Simulation summary

binary-encounter-Bethe (BEB) theory on Hartree-Fock orbitals with an ωB97M-V threshold gives gaseous NiF(dmap) (name: (1-dimethylamino-2-propoxo)fluoronickel) (remark: not checked against measurements; its ionization threshold is unsure; Hartree-Fock's electronic state may differ from DFT's) a total electron-impact ionization cross section at 10 eV of 0.120 Å², a total electron-impact ionization cross section at 12 eV of 0.418 Å², a total electron-impact ionization cross section at 15 eV of 1.36 Å², a total electron-impact ionization cross section at 20 eV of 4.64 Å², a total electron-impact ionization cross section at 30 eV of 10.4 Å² and a total electron-impact ionization cross section at 50 eV of 16.2 Å². HSE06 gives the F-O pair (F_i–O_i) in 4H-silicon carbide (P6_3mc, #186) (4H polytype, charge 0, spin 1/2, about Cs symmetry, nucleus: Si with 4 C at 1.85 to 1.89 Å, 1.85 Å from the atom with the most spin, mean of 2 alike) (remark: this charge is never the stable one; the isotropic part lacks core polarization) a principal ²⁹Si hyperfine value (smallest in size) of 8.19 MHz, a principal ²⁹Si hyperfine value (middle in size) of 10.5 MHz and a principal ²⁹Si hyperfine value (largest in size) of 12.2 MHz. harmonic transition-state theory on r2SCAN+rVV10//rev-vdW-DF2 predicts that OSiO(a) → SiO(a) + O(a) on the Al-terminated (110) face of Al3Ti (remark: the same calculation in rev-vdW-DF2 missed its lab check on barriers) has a log10 of the backward rate constant in s⁻¹ (300 °C, per site at unit coverages) of 8.7. LAK + Landauer transport gives C at the (21-31) twin boundary in hcp Ru (interstitial, 1.07 solute atoms per nm²) (remark: the same calculation in r2SCAN missed its lab check on pure metals' clean boundaries; may not be converged) a specific resistance added to the clean boundary's of -0.044 fΩ m², a specific resistance of 0.734 fΩ m², a mean electron reflection probability of 52.7 % and a Landauer conductance per area of 0.7185 ×10¹⁵ S/m². scalar-relativistic CCSD(T) predicts that the O + Zr system (two neutral atoms in free space) (lowest electronic state found, unrestricted calculation) (remark: unlike r2SCAN's) has a net number of unpaired spins (0.8 Å apart) of 2, a net number of unpaired spins (1.2 Å apart) of 0.00, a net number of unpaired spins (1.3 Å apart) of 0.00, a net number of unpaired spins (1.4 Å apart) of 0.00 and a net number of unpaired spins (1.5 Å apart) of 0.00. HSE06 gives Ti_Ga with added H near the a-Al2O3/a-InGa3Zn2O8 interface (2.2 Å into the a-InGa3Zn2O8 from interface 1) (remark: one site in one model) a net spin moment (charge state 0) of 0.00 μB. transition-state theory on optB88-vdW//r2SCAN+rVV10 predicts that (dimethylamino)trimethylsilane adsorbed on SiO2(101) (α-cristobalite, 4.9 single SiOH/nm²) (1.63 nm² surface unit cell, gas-phase pressure of 10 Pa) (remark: not checked against measurements) has a log10 of the equilibrium fractional coverage by the intact molecule, ignoring reactions (250 °C) of -3.2. r²SCAN gives ruthenium aluminide (Pm-3m, #221) (under [111] uniaxial tensile stress) (remark: not checked against measurements; run without spin, though a magnetic state lies lower at the highest stress; in r2SCAN an instability sets in before the peak) an engineering tensile strain at the peak stress of 17.5 %. transition-state theory with Eckart tunneling on r2SCAN-D4//ωB97X-D3(BJ) (ωB97X-V for some structures) gives the addition reaction WOF4 + NH3 → W(NH2)(OH)F4 in the gas phase (remark: not checked against measurements; may be far slower at low pressure) a log10 of the rate constant in cm³ molecule⁻¹ s⁻¹ (100 °C, high-pressure limit) of -26.4, a log10 of the rate constant in cm³ molecule⁻¹ s⁻¹ (200 °C, high-pressure limit) of -23.6, a log10 of the rate constant in cm³ molecule⁻¹ s⁻¹ (300 °C, high-pressure limit) of -21.7 and a log10 of the rate constant in cm³ molecule⁻¹ s⁻¹ (400 °C, high-pressure limit) of -20.4. r²SCAN predicts that CaAg2Ge2 (I4/mmm, #139) (remark: not checked against measurements) has a share of the Fermi surface area (open sheets) of 99 % and a share of the Fermi surface area (closed hole pockets) of 1 %. optB88-vdW//rev-vdW-DF2 gives the reaction cyclo[CCCH2CH2CHCHCH2CH]* → cyclo[CCCH2CH2CCHCH2CH]* + H* on Rh(211) (remark: not checked against measurements) a reaction energy (each species adsorbed separately) of 0.39 eV. HSE06 on r2SCAN geometries gives an In atom (bonded to 6 O; 3.40 Å from the defect) at an O vacancy (charge 0; the missing O was bonded to 1 In and 3 Zn; nearest metals In at 1.5 Å, Zn at 1.7 Å, Zn at 2.4 Å, Zn at 2.4 Å and In at 3.4 Å) in a-In-Zn-O (cation ratio In:Zn = 1:1) (remark: such values missed their lab check, which had only other elements; a learned potential made the glass) a quadrupole coupling C_Q of ¹¹⁵In of 255 MHz. r2SCAN+rVV10 on r2SCAN geometries gives interstitial Al in amorphous GeO2 (charge state q = +1, arithmetic mean over cells) (remark: not checked against measurements; a learned potential made the glass; a lower path may be missing) a barrier to migrate 10 Å from its lowest site of 3.70 eV. rev-vdW-DF2//r2SCAN+rVV10 gives the removal of one surface atom as ZrF4(g) on fluorinated ZrO2(-111) (monoclinic, rearranged, with F) + 3.0 adsorbed HF per nm² (1.33 nm^2 surface supercell) (remark: not checked against measurements; a rebuilt layer, which a real surface needn't reach; an upper bound) a removal energy (at the easiest site found, with any ligands taken from the surface) of 1.78 eV. HSE06-D3(BJ)//r2SCAN+rVV10 gives the etch step (*O)2(*SiF)SiF + HF(g) → (*O)(*SiF)SiF2 + *OH (HF breaking the Si-O back bond; O inserted in two of its back bonds) on (2×1)-reconstructed Si(100) surface with each dimer atom capped by a single F (supercell cross-section 1.18 nm²) (remark: not checked against measurements) an adsorption energy before reaction (negative if bound) of -0.26 eV and a reaction energy (from the separated reactants to the product) of -0.41 eV. transition-state theory on rev-vdW-DF2//r2SCAN+rVV10 gives the reaction O-[C3H9Si]* + Hf(NMe2)4 → O-Hf(NMe2)3* + [C3H9Si]NMe2 (Hf(NMe2)4 = tetrakis(dimethylamido)hafnium) at a full inhibitor layer of (dimethylamino)trimethylsilane (bound by SiMe3(NMe2) + H* → SiC3H9* + C2H7N; 2.5 per nm²) on amorphous HfO2 with 6.7 OH per nm² (1.19 nm² cell, gas at 10 Pa) (remark: not checked against measurements; an unconfirmed saddle; one patch of a glass that a learned potential made; other bonds change too; with estimated vibrations) a log10 of the net rate per site in s⁻¹, ignoring competing reactions (150 °C) of -19.7, a log10 of the net rate per site in s⁻¹, ignoring competing reactions (250 °C) of -17.0 and a log10 of the net rate per site in s⁻¹, ignoring competing reactions (350 °C) of -15.1. harmonic transition-state theory on rev-vdW-DF2 gives the reaction Sc(cyclo[CCHCHCHCH])(Cp)* → Sc(Cp)* + cyclo[CCHCHCHCH]* on Al/Sc-terminated Al3Sc(111) (remark: this method missed its lab check on barriers; DFT didn't follow the whole path) a log10 of the forward rate constant in s⁻¹ (200 °C) of 1.9, a log10 of the forward rate constant in s⁻¹ (300 °C) of 3.8, a log10 of the forward rate constant in s⁻¹ (400 °C) of 5.1 and a log10 of the backward rate constant in s⁻¹ (300 °C, per site at unit coverages) of 7.6. optB86b-vdW predicts that a Janus S–W–Te monolayer (H-WSTe) placed S face down on single-layer WSe2 with the AbA CbC stacking pattern (site order bottom to top, uppercase = anion, coherently strained layers) (remark: not checked against measurements) has a valence band maximum relative to the vacuum above of -3.826 eV and a conduction band minimum relative to the vacuum above of -3.214 eV. PBEsol predicts that iron (Im-3m, #229) (fully relaxed (110)[1-10] shear deformation) has a lowest phonon frequency (over a small supercell's wavevectors without the translations, negative if imaginary, at 21% shear strain) of 3.58 THz. harmonic transition-state theory on RPBE//rev-vdW-DF2 predicts that SiCl3CH3(a) → SiCl2CH3(a) + Cl(a) on the Si-terminated (10-12) face of NbSi2 has a log10 of the backward rate constant in s⁻¹ (300 °C, per site at unit coverages) of 1.7 and a log10 of the reaction probability per collision from the gas (300 °C) of -13.7. rev-vdW-DF2 gives a single Hf-for-Mo substitution 5.0 Å under the terminating Si plane of tetragonal MoSi2(112) a height of Hf above the clean surface's top atoms of -5.00 Å, a displacement of Hf from the lattice site of 0.04 Å, a distance from Hf to the nearest Si of 2.64 Å, a distance from Hf to the nearest Mo of 3.21 Å, a Bader charge of Hf of 1.13 e and a largest displacement of a host atom of 0.12 Å. r2SCAN + Landauer transport gives the (012) twin boundary of C54-structured TiSi2 (with a the shortest axis and c the longest) (remark: this method missed its lab check on pure metals' clean boundaries) a specific resistance of 2.50 fΩ m², a mean electron reflection probability of 59.3 % and a Landauer conductance per area of 0.2376 ×10¹⁵ S/m². r2SCAN+rVV10//rev-vdW-DF2 gives the reaction Ta(Cp)* → Ta* + (Cp)* on N-terminated ε-TaN(10-11) (remark: this method puts whole depositions too far uphill) a reaction energy (each species adsorbed separately) of 1.36 eV. B2GP-PLYP-D3(BJ)//ωB97X-D3(BJ) gives dissociative electron ionisation of an isolated CH3F molecule into CH3⁺, atomic fluorine and 2 outgoing electrons (remark: this method's mean absolute error is over its lab check's limit) a thermochemical threshold energy at 0 K of 14.39 eV.